Formula & Symmetry & Case & Method & Remark & Result \\
\hline
amorphous ternary oxide containing indium and zinc in a mole ratio of 1 to 5 & - & O atom (neighbours Zn at 1.98 Å (which has 4 O), Zn at 2.02 Å (4 O), In at 2.18 Å (6 O), In at 2.23 Å (6 O); 3.78 Å from the defect) at an O vacancy holding one H (charge +1; as H on metal; the missing O was bonded to 4 Zn; nearest metals Zn at 1.9 Å, Zn at 2.0 Å, Zn at 2.0 Å, Zn at 2.8 Å and Zn at 3.1 Å) & LAK on r2SCAN geometries & such values missed their lab check; a learned potential made the glass & quadrupole coupling C_Q of ¹⁷O -2.90 MHz; field-gradient asymmetry η 0.29 \\
amorphous phase of In-Ga-Zn-O with 3:1:1 cation stoichiometry & - & Zn atom (bonded to 5 O; 3.92 Å from the defect) at an O vacancy holding two H (charge 0; as two H on metals; the missing O was bonded to 3 In; nearest metals In at 2.0 Å, In at 2.2 Å, In at 2.5 Å, Zn at 2.6 Å and In at 3.6 Å) & LAK on r2SCAN geometries & such values missed their lab check; a learned potential made the glass & quadrupole coupling C_Q of ⁶⁷Zn 27.2 MHz \\
alpha-quartz silica & P3₂21, #154 & P_{Si}-Zr_{Si} complex, q = +1 & r2SCAN & such values missed their lab check & initial-state O 1s binding-energy shift from the perfect crystal (one atom 3.0 Å from the defect's centre) 1.16 eV; initial-state O 1s binding-energy shift from the perfect crystal (one atom 3.1 Å from the defect's centre) 0.52 eV; initial-state Si 2p binding-energy shift from the perfect crystal (one atom 3.4 Å from the defect's centre) 1.36 eV; initial-state Si 2p binding-energy shift from the perfect crystal (one atom 3.6 Å from the defect's centre) 0.52 eV; initial-state Si 2p binding-energy shift from the perfect crystal (one atom 3.8 Å from the defect's centre) 1.25 eV; initial-state Si 2p binding-energy shift from the perfect crystal (one atom 4.1 Å from the defect's centre) 0.45 eV \\
gas-phase dissociative ionization e⁻ + SiMe(OEt) → SiMe⁺ + OEt + 2 e⁻ & - & - & B2GP-PLYP-D3(BJ)//ωB97X-D3(BJ) & not checked against measurements; a structure keeps a stray imaginary mode & thermochemical threshold energy at 0 K 11.65 eV \\
CHCHCHCH* → CHCHCHC* + H* on Ru(0001) & - & - & r2SCAN+rVV10//rev-vdW-DF2 & not checked against measurements & reaction energy (each species adsorbed separately) -0.41 eV \\
freestanding (001)-oriented tetragonal ZrO₂ (P42/nmc) thin film with a thickness of 6 cation layers & - & indices based on a 3.6 × 3.6 × 5.2 Å unit cell, F substituted for 2 O per 26 Å² on each face, 2 F per O removed & r2SCAN on r2SCAN+rVV10 geometries & not checked against measurements & energy of the crystal that it was cut from relative to the bulk monoclinic (P21/c) phase 79.8 meV per cation \\
splitting of a free TiH₃ molecule into neutral TiH₂ and H fragments & - & - & ωB97M-V//ωB97X-D3(BJ) & not checked against measurements & bond dissociation energy at 0 K 2.52 eV \\
bare W(110) versus β-Si₃N₄(0001) with 6.0 OH and 6.0 NH per nm² & - & initial uptake of tetrakis(dimethylamido)hafnium after the inhibitor acetylacetone (enol) (100 Pa; a full layer wherever it stays), p_precursor = 10 Pa & transition-state theory on rev-vdW-DF2//r2SCAN+rVV10 (no better than guessing on published processes) & this method missed its lab check on sticking probabilities; first steps on ideal surfaces, not a film's selectivity; the slab has a lower form; this approach missed its lab check on selectivity; uptake on W(110) may be too high & log10 of the uptake rate on W(110) over that on hydroxylated Si3N4 (150 °C) -23.7; log10 of the uptake rate on W(110) over that on hydroxylated Si3N4 (250 °C) -21.2; log10 of the uptake rate on W(110) over that on hydroxylated Si3N4 (350 °C) -19.2 \\